{"compound": "CaV2O6 (calcium metavanadate)", "space_group": "C2/m, monoclinic", "system": "-1.5% biaxial strain parallel to (001)", "method": "RS-DDH", "calculated smallest direct gap [eV]": 5.436}
{"compound": "PtRuCuAl", "space_group": "P42/mmc", "method": "optPBE-vdW", "formation energy [eV/atom]": -0.4}
{"compound": "MgMnCo2", "space_group": "P4/mmm, tetragonal", "system": "-0.75% biaxial strain parallel to (001)", "method": "r2SCAN+rVV10", "magnetic moment [μB/atom]": 1.0}
{"compound": "NbO (niobium monoxide)", "space_group": "Pm-3m, cubic", "system": "biaxially strained by +3% in the (110) plane, cell otherwise fixed", "method": "DFT-r2SCAN", "density of states within about 0.2 eV of the Fermi level [states/eV per atom]": 0.364, "energy relative to the unstrained cell [meV/atom]": 39.92, "mean in-plane stress, positive in tension [GPa]": 15.89}
{"compound": "Sn3Pb3S2Se4", "space_group": "C2, monoclinic", "system": "-1% biaxial strain parallel to (010)", "method": "DFT-PBEsol", "lowest optical phonon at the zone centre (negative if imaginary) [cm⁻¹]": 34.24}
{"compound": "SnGe4", "space_group": "Imma", "method": "SOGGA", "density of states within about 0.2 eV of the Fermi level [states/eV per atom]": 0.063}
{"compound": "LiBeP", "space_group": "P63/mmc, hexagonal", "method": "DFT-r2SCAN", "electron effective mass [m_e]": 0.31}
{"compound": "Sr2Cd3O5", "space_group": "Immm, orthorhombic", "system": "lattice fixed to that of Sr2Zn3O5", "method": "HISS", "remark": "doubtful", "calculated smallest direct gap [eV]": 1.631}
{"compound": "K4ZnSb2", "space_group": "R-3m, rhombohedral", "method": "PET-OMAD-S+D3(BJ) (machine-learned potential)", "shear modulus (Hill average) [GPa]": 4.87, "Young's modulus (Hill average) [GPa]": 13.24, "elastic constant C11 [GPa]": 24.30, "elastic constant C12 [GPa]": 11.59, "elastic constant C13 [GPa]": 8.49, "elastic constant C33 [GPa]": 34.85}
{"compound": "RbScGeBr2Cl4", "space_group": "C2", "method": "DFT-PBEsol", "shear modulus (Hill average) [GPa]": 4.61, "Young's modulus (Hill average) [GPa]": 12.53, "highest zone-centre vibration of the computed cell [cm⁻¹]": 300.9, "energy of mixing from RbScGeCl6 and RbScGeBr6 in the P312 structure [meV/atom]": -1.309, "Poisson's ratio (Hill average)": 0.359, "longitudinal speed of sound in a polycrystal [km/s]": 2.686}
{"compound": "NaMgBN2", "space_group": "I-4m2, tetragonal", "method": "BLYP", "static dielectric constant": 6}
{"compound": "K2SO3", "space_group": "P-3m1", "method": "r2SCAN+D3(BJ)", "static dielectric constant": 6}